Simulation summary

According to r2SCAN meta-GGA, YRe4Si2 (P4_2/mnm) (treated as non-magnetic) has a theoretical density of 13.24 g/cm3, an atomization energy per atom of 6.66 eV atom⁻¹ and a DOS at E_F of 0.486 per eV per atom.
At the r2SCAN+U level, K2CuV2O6(O2) (P2_1) shows a theoretical density of 2.92 g/cm3 and an E_compound − E_competing phases of 73 meV/atom.
According to r2SCAN meta-GGA, CsScO2 (I-42d) has a theoretical density of 4.21 g/cm3 and an atomization energy per atom of 5.51 eV atom⁻¹.
At the r2SCAN meta-GGA level, Sr15Ta8MoO24N8 (P1) shows a theoretical density of 6.73 g/cm3, an E_compound − E_competing phases of 106 meV/atom and an atomization energy per atom of 6.27 eV atom⁻¹.
According to r2SCAN+rVV10, argutite (GeO2) has a theoretical density of 6.26 g/cm3, an E_compound − E_competing phases of -526 meV/atom and an atomization energy per atom of 5.16 eV atom⁻¹. Experimentally, GeO2 (P42/mnm) has a density of 6.28 g/cm³ (tetragonal, single crystal) and a cohesive energy of 4.9919 eV per atom (tetragonal, 0 K).
At the r2SCAN meta-GGA level, Ca2BiSbO6 (R3) shows a theoretical density of 5.99 g/cm3, an E_compound − E_competing phases of 17 meV/atom and an atomization energy per atom of 4.86 eV atom⁻¹.
According to r2SCAN meta-GGA, AgWO3 (Pm-3m) has a theoretical density of 9.54 g/cm3, an E_compound − E_competing phases of 242 meV/atom, an atomization energy per atom of 5.48 eV atom⁻¹ and a DOS at E_F of 0.22 per eV per atom.
At the r2SCAN meta-GGA level, ZrNbMn2FeSi (Cmc2_1) shows a theoretical density of 7.32 g/cm3, an E_compound − E_competing phases of 57 meV/atom, an atomization energy per atom of 5.02 eV atom⁻¹ and a DOS at E_F of 0.71 per eV per atom.
At the r2SCAN meta-GGA level, CuAlSi2O6 (C2/c) shows a theoretical density of 4.04 g/cm3, an E_compound − E_competing phases of 105 meV/atom and an atomization energy per atom of 6.01 eV atom⁻¹.
At the r2SCAN meta-GGA level, Au7Cd (I4/mmm) shows a theoretical density of 17.43 g/cm3, an E_compound − E_competing phases of -2 meV/atom, an atomization energy per atom of 3.21 eV atom⁻¹ and a DOS at E_F of 0.28 per eV per atom.
At the r2SCAN meta-GGA level, ScAu3Zn2 (P-3m1) shows a theoretical density of 12.46 g/cm3, an E_compound − E_competing phases of 39 meV/atom, an atomization energy per atom of 3.37 eV atom⁻¹ and a DOS at E_F of 0.39 per eV per atom.
According to r2SCAN meta-GGA, Ni2PdGe2 (P4/nmm) has a theoretical density of 8.25 g/cm3, an E_compound − E_competing phases of 177 meV/atom, an atomization energy per atom of 4.42 eV atom⁻¹ and a DOS at E_F of 0.26 per eV per atom.
According to r2SCAN meta-GGA, Hf3PbB5 (R-3m) has a theoretical density of 11.51 g/cm3, an E_compound − E_competing phases of 45 meV/atom, an atomization energy per atom of 6.76 eV atom⁻¹ and a DOS at E_F of 0.21 per eV per atom.
According to r2SCAN meta-GGA, KNa2AuO2 (C2/c) has a theoretical density of 4.61 g/cm3 and an atomization energy per atom of 3.19 eV atom⁻¹.
At the r2SCAN meta-GGA level, Mg20Ti7O26 (R3m) shows a theoretical density of 4.05 g/cm3, an E_compound − E_competing phases of 60 meV/atom and an atomization energy per atom of 5.48 eV atom⁻¹.
According to r2SCAN meta-GGA, HfPd4PtPb2 (I4/mmm) has a theoretical density of 12.44 g/cm3, an E_compound − E_competing phases of 78 meV/atom, an atomization energy per atom of 4.82 eV atom⁻¹ and a DOS at E_F of 0.32 per eV per atom.
According to r2SCAN meta-GGA, Ca4Pt3TiO12 (R-3) has a theoretical density of 6.50 g/cm3, an E_compound − E_competing phases of 85 meV/atom and an atomization energy per atom of 5.33 eV atom⁻¹.
According to r2SCAN meta-GGA, Sr5Ru3H16 (R3m) has a theoretical density of 4.37 g/cm3, an E_compound − E_competing phases of 32 meV/atom and an atomization energy per atom of 3.34 eV atom⁻¹.
At the r2SCAN meta-GGA level, Mg2TlIn5Si2As2P8 (P-42_1m) shows a theoretical density of 4.37 g/cm3, an E_compound − E_competing phases of 31 meV/atom and an atomization energy per atom of 3.36 eV atom⁻¹.
At the r2SCAN meta-GGA level, Ba2Pd3PtTl2In2 (P-4m2) shows a theoretical density of 9.35 g/cm3, an E_compound − E_competing phases of 28 meV/atom, an atomization energy per atom of 3.71 eV atom⁻¹ and a DOS at E_F of 0.56 per eV per atom.
At the r2SCAN meta-GGA level, Rh2In3Sb (I-4m2) shows a theoretical density of 8.80 g/cm3, an E_compound − E_competing phases of 34 meV/atom, an atomization energy per atom of 3.86 eV atom⁻¹ and a DOS at E_F of 0.50 per eV per atom.
According to r2SCAN meta-GGA, Ce2ThCmO8 (P4/mmm) has a theoretical density of 8.99 g/cm3, an E_compound − E_competing phases of 12 meV/atom and an atomization energy per atom of 7.02 eV atom⁻¹.
At the r2SCAN+U+rVV10 level, NiMoO4 (R-3) shows a theoretical density of 4.58 g/cm3 and an E_compound − E_competing phases of 94 meV/atom.
At the r2SCAN meta-GGA level, Hf6N (P-31m) shows a theoretical density of 13.10 g/cm3, an atomization energy per atom of 6.74 eV atom⁻¹ and a DOS at E_F of 0.658 per eV per atom.